We ran PBEsol on Al2PAs (space group R3m) (+3.6% biaxial strain in the (0001) plane) and found that its unit-cell edge length a is 4.083 Å, its c lattice constant is 18.96 Å, its volumetric mass density is 2.909 g/cm3, its average nearest-neighbor distance is 2.416 Å, its shortest Al–neighbor distance in the first coordination shell is 2.374 Å and its longest Al–X distance (X = first-shell neighbor) is 2.487 Å.

When orthorhombic Mn6NiPt5 (space group Pmmm) is calculated with PBE, the unit-cell edge length a is 2.916 Å, the lattice parameter b is 6.890 Å, the c lattice constant is 8.788 Å, the volumetric mass density is 12.83 g/cm3 and the average nearest-neighbor distance is 2.659 Å.

We ran PBE on a nanosheet of C (carbon) and found that its unit-cell edge length a is 2.467 Å, its average nearest-neighbor distance is 1.424 Å, its vertical height h between the lowest and highest atoms is 0.000 Å, its shortest C–neighbor distance in the first coordination shell is 1.424 Å and its longest C–X distance (X = first-shell neighbor) is 1.424 Å.

When tetragonal CoSb2Ti5 (space group I4/mcm) is calculated with PBE, the unit-cell edge length a is 10.48 Å and the c lattice constant is 5.066 Å.

When monoclinic C5Ge9Si2 (space group Pm) (at 4 GPa) is calculated with PBEsol, the unit-cell edge length a is 7.055 Å, the lattice parameter b is 3.000 Å, the c lattice constant is 11.74 Å, the volumetric mass density is 5.161 g/cm3, the average nearest-neighbor distance is 1.950 Å and the shortest Ge–neighbor distance in the first coordination shell is 1.896 Å.

When orthorhombic AgCu3F12V2 (space group Cmmm) is calculated with PBE+U, the unit-cell edge length a is 6.764 Å, the lattice parameter b is 7.454 Å and the c lattice constant is 9.668 Å.

We ran PBE on cubic AlNb6Sb (space group Pm-3) (+0.5% uniaxial strain along [111]) and found that its unit-cell edge length a is 5.248 Å, its volumetric mass density is 8.112 g/cm3, its average nearest-neighbor distance is 2.659 Å, its shortest Sb–neighbor distance in the first coordination shell is 2.945 Å, its longest Sb–X distance (X = first-shell neighbor) is 2.948 Å and its average transverse strain is -0.199 %.

We ran PBEsol on perovskite magnesium metagermanate (space group Pnma) and found that its unit-cell edge length a is 5.143 Å, its lattice parameter b is 7.251 Å, its c lattice constant is 4.963 Å, its volumetric mass density is 5.202 g/cm3, its average nearest-neighbor distance is 1.926 Å and its shortest Mg–neighbor distance in the first coordination shell is 2.036 Å. In the lab, MgGeO3 (ilmenite, R-3) shows a density of 4.97 g/cm³.

When monoclinic O5TaV (space group P2_1/m) is calculated with r2SCAN, the unit-cell edge length a is 3.916 Å, the lattice parameter b is 3.722 Å, the c lattice constant is 12.40 Å, the volumetric mass density is 5.731 g/cm3, the average nearest-neighbor distance is 1.796 Å and the cell angle beta (conventional cell) is 90.08 deg.

When TaIrCo2 (space group P4/mmm) (at 10 GPa) is calculated with PBEsol, the unit-cell edge length a is 3.686 Å, the c lattice constant is 3.622 Å, the volumetric mass density is 16.57 g/cm3, the average nearest-neighbor distance is 2.584 Å, the shortest Co–neighbor distance in the first coordination shell is 2.584 Å and the longest Co–X distance (X = first-shell neighbor) is 2.606 Å.

When MgCd2STe2 (space group Imm2) (+3% biaxial strain in the (100) plane) is calculated with PBE, the unit-cell edge length a is 4.383 Å, the lattice parameter b is 4.649 Å, the c lattice constant is 19.28 Å, the volumetric mass density is 4.535 g/cm3, the average nearest-neighbor distance is 2.719 Å and the shortest Mg–neighbor distance in the first coordination shell is 2.534 Å.

We ran PBEsol on cubic Ag2NiSn (space group F-43m) and found that its unit-cell edge length a is 6.357 Å, its volumetric mass density is 10.17 g/cm3, its average nearest-neighbor distance is 2.753 Å, its shortest Sn–neighbor distance in the first coordination shell is 2.753 Å and its longest Sn–X distance (X = first-shell neighbor) is 2.753 Å.

We ran PBEsol on alpha-Ta2C (space group P-3m1) (+2% biaxial strain in the (0001) plane) and found that its unit-cell edge length a is 3.160 Å, its c lattice constant is 4.871 Å, its volumetric mass density is 14.74 g/cm3, its average nearest-neighbor distance is 2.199 Å, its shortest C–neighbor distance in the first coordination shell is 2.199 Å and its longest C–X distance (X = first-shell neighbor) is 2.199 Å. When unstrained Ta2C (Mo2C type, P-3m1) is measured, the density is 15.05 g/cm³ (x-ray). When unstrained Ta2C (P-3m1) is measured, a = 3.097, c = 4.94 Å.

When SrZrO3 (space group Pnma) (-1.5% uniaxial strain along [010]) is calculated with PBEsol, the unit-cell edge length a is 5.833 Å, the lattice parameter b is 8.040 Å, the c lattice constant is 5.784 Å, the volumetric mass density is 5.555 g/cm3, the average nearest-neighbor distance is 2.163 Å and the shortest Zr–neighbor distance in the first coordination shell is 2.070 Å. Experiment gives SrZrO3 (perovskite, Pnma) a = 4.101 Å (on the paper's own axes). Experiment gives unstrained SrZrO3 (Pnma) a density of 5.48 g/cm³.

When cubic Al2CoRu (space group Fm-3m) is calculated with PBE, the unit-cell edge length a is 5.868 Å, the volumetric mass density is 7.032 g/cm3 and the average nearest-neighbor distance is 2.541 Å.

We ran PBEsol on monoclinic HfN6Zr5 (space group C2/m) (+2% biaxial strain in the (100) plane) and found that its unit-cell edge length a is 17.04 Å, its lattice parameter b is 3.174 Å, its c lattice constant is 5.671 Å, its volumetric mass density is 8.256 g/cm3, its average nearest-neighbor distance is 2.266 Å and its shortest Zr–neighbor distance in the first coordination shell is 2.271 Å.

We ran r2SCAN on trigonal C4Nb3Ta2Ti3 (space group P3m1) (+2.4% biaxial strain in the (0001) plane) and found that its unit-cell edge length a is 3.168 Å, its c lattice constant is 19.54 Å, its volumetric mass density is 8.138 g/cm3, its average nearest-neighbor distance is 2.189 Å, its shortest Ta–neighbor distance in the first coordination shell is 2.194 Å and its longest Ta–X distance (X = first-shell neighbor) is 2.200 Å.

We ran PBEsol on Sr2GeMnO6 (space group P-3m1) (at 1.5 GPa) (remark: not the ground state) and found that its unit-cell edge length a is 5.405 Å, its c lattice constant is 4.810 Å, its volumetric mass density is 5.442 g/cm3, its average nearest-neighbor distance is 2.056 Å, its shortest Mn–neighbor distance in the first coordination shell is 1.893 Å and its longest Mn–X distance (X = first-shell neighbor) is 1.893 Å.

When rhombohedral CNNbTi (space group R3m) is calculated with PBEsol, the unit-cell edge length a is 3.060 Å, the c lattice constant is 15.11 Å, the volumetric mass density is 6.782 g/cm3 and the average nearest-neighbor distance is 2.146 Å.

We ran PBE on SiSn (space group F-43m) and found that its unit-cell edge length a is 6.068 Å, its volumetric mass density is 4.363 g/cm3, its average nearest-neighbor distance is 2.628 Å, its shortest Si–neighbor distance in the first coordination shell is 2.628 Å and its longest Si–X distance (X = first-shell neighbor) is 2.628 Å.

We ran r2SCAN on monoclinic GeO4Sn (space group P2/c) (-3.6% biaxial strain in the (100) plane) and found that its unit-cell edge length a is 4.714 Å, its lattice parameter b is 5.317 Å, its c lattice constant is 4.811 Å, its volumetric mass density is 7.040 g/cm3, its average nearest-neighbor distance is 1.877 Å and its shortest O–neighbor distance in the first coordination shell is 1.829 Å.

When rhombohedral Ga2InN3 (space group R3) is calculated with PBE, the unit-cell edge length a is 5.787 Å, the c lattice constant is 16.31 Å, the volumetric mass density is 6.241 g/cm3, the average nearest-neighbor distance is 1.999 Å, the shortest Ga–neighbor distance in the first coordination shell is 1.941 Å and the longest Ga–X distance (X = first-shell neighbor) is 2.046 Å.

When Zr3HfO8 (space group P-4m2) (+2% biaxial strain in the (001) plane) is calculated with PBEsol, the unit-cell edge length a is 3.649 Å, the c lattice constant is 10.25 Å, the volumetric mass density is 7.056 g/cm3, the average nearest-neighbor distance is 2.091 Å, the shortest Zr–neighbor distance in the first coordination shell is 2.093 Å and the longest Zr–X distance (X = first-shell neighbor) is 2.094 Å.

When monoclinic AsClFeZn (space group Cm) is calculated with PBE+D3(BJ), the unit-cell edge length a is 14.51 Å, the lattice parameter b is 4.036 Å, the c lattice constant is 6.902 Å, the volumetric mass density is 4.326 g/cm3, the average nearest-neighbor distance is 2.378 Å and the cell angle beta (conventional cell) is 118.4 deg.